First-principles data

We ran r2SCAN on a (001)-oriented TiVP surface in Pnma and found that its surface energy γ is 2.54 J/m2. We ran r2SCAN+rVV10 on Cd4TeSe3 in Pmm2 and found that its D_calc is 5.66 g cm⁻³, its energy relative to the most stable decomposition products is 8 meV per atom and its atomisation energy per atom is 2.66 eV per atom. We ran r2SCAN on Ba2Sr3Bi3 in P6_3/mcm (remark: the magnetic order is undecided) and found that its net spin moment is 0.11 μB/atom. We ran DD-r2SCANH with spin-orbit coupling on CaGeTe2 in R-3m and found that its calculated band-gap energy is 1.84 eV. We ran r2SCAN on Ga11O15N in P1 and found that its κ_L along a at 300 K (BTE, r2SCAN) is 13.88 W/(m K), its b-axis κ_l at T = 300 K obtained by solving the BTE with the r²SCAN functional is 12.77 W/(m K), its lattice contribution to the c-axis thermal conductivity at 300 K from Boltzmann transport theory at the r2SCAN level is 12.26 W/(m K), its r2SCAN BTE mean free path Λ_50 at 50% thermal conductivity accumulation at 300 K is 170.4 nm, its κ_L (avg., isotopically pure, 300 K, r2SCAN-BTE) is 13.02 W/(m K) and its 4ph scattering rate Γ_4ph normalised by the total rate for heat-carrying modes at 300 K (BTE with r2SCAN force constants) is 4.0 %. When MgZnS2 in Pna21 is calculated with r2SCANh, the optical dielectric constant is 4.32, the frequency of the lowest-lying optic mode at the zone centre is 76 cm^-1 and the highest optical phonon frequency for q → 0 including the nonanalytic term is 410 cm^-1. When ErMgAg in P-62m is calculated with r2SCAN, the D_calc is 7.28 g cm⁻³, the energy relative to the most stable decomposition products is -29 meV per atom and the DOS at E_F is 0.76 per eV per atom. When NaLaTa2O7 in I-4m2 is calculated with r2SCAN, the ΔE_f is -3.18 eV per atom.